According to r2SCAN meta-GGA, a (101)-oriented surface of Au1 In4 Pd1 [P4/mmm] (3.7 Å film) has a mean distance to the nearest neighbour of 2.714 Å, a distance between the film's outermost nuclei of 1.614 Å and a shortest distance between two atoms of 2.689 Å.

According to HSE06 hybrid DFT, a (11-20)-oriented surface of F6 In1 Mo1 Zn1 [P312] (8.2 Å film) has a mean distance to the nearest neighbour of 2.040 Å, a distance between the film's outermost nuclei of 7.606 Å and a shortest distance between two atoms of 1.871 Å.

At the DFT (PBEsol) level, a (100)-oriented surface of Co2 Ga2 Y1 [I4/mmm] (4.0 Å film) shows a mean distance to the nearest neighbour of 2.388 Å, a distance between the film's outermost nuclei of 2.956 Å and a shortest distance between two atoms of 2.294 Å.

At the r2SCAN meta-GGA level, a (11-20)-oriented surface of Cs1 Ir1 S2 [P63/mmc] (3.8 Å film) shows a mean distance to the nearest neighbour of 2.562 Å, a distance between the film's outermost nuclei of 3.408 Å and a shortest distance between two atoms of 2.266 Å.

According to r2SCAN meta-GGA, a (100)-oriented surface of Fe1 Ti4 [I4/m] (10.6 Å film) has a mean distance to the nearest neighbour of 2.484 Å, a distance between the film's outermost nuclei of 9.618 Å and a shortest distance between two atoms of 2.390 Å.

At the r2SCAN meta-GGA level, a (100)-oriented surface of Nb1 Se8 Ta1 [P422] (17.6 Å film) shows a mean distance to the nearest neighbour of 2.570 Å, a distance between the film's outermost nuclei of 15.78 Å and a shortest distance between two atoms of 2.502 Å.

At the r2SCAN meta-GGA level, a (100)-oriented surface of Al6 Co5 Ni1 [P2/m] (18.0 Å film) shows a mean distance to the nearest neighbour of 2.424 Å, a distance between the film's outermost nuclei of 16.38 Å and a shortest distance between two atoms of 2.358 Å.

At the r2SCAN meta-GGA level, a (11-20)-oriented surface of Nb2 Ta6 Ti1 [P-3m1] (9.2 Å film) shows a mean distance to the nearest neighbour of 2.745 Å, a distance between the film's outermost nuclei of 6.829 Å and a shortest distance between two atoms of 2.714 Å.

At the r2SCAN meta-GGA level, a (010)-oriented surface of Si1 Zn1 Zr2 [Amm2] (5.7 Å film) shows a mean distance to the nearest neighbour of 2.592 Å, a distance between the film's outermost nuclei of 3.822 Å and a shortest distance between two atoms of 2.438 Å.

At the HSE06 hybrid DFT level, a (10-11)-oriented surface of Ba1 Ca2 P2 [P-3m1] (10.8 Å film) shows a mean distance to the nearest neighbour of 2.949 Å, a distance between the film's outermost nuclei of 9.227 Å and a shortest distance between two atoms of 2.827 Å.

At the HSE06 hybrid DFT level, a (110)-oriented surface of Lu2 O7 Zr2 [C2/m] (10.9 Å film) shows a mean distance to the nearest neighbour of 1.999 Å, a distance between the film's outermost nuclei of 9.992 Å and a shortest distance between two atoms of 1.928 Å.

At the r2SCAN meta-GGA level, a (110)-oriented surface of Al5 Co1 Mn4 [P4/mmm] (3.9 Å film) shows a mean distance to the nearest neighbour of 2.569 Å, a distance between the film's outermost nuclei of 2.115 Å and a shortest distance between two atoms of 2.379 Å.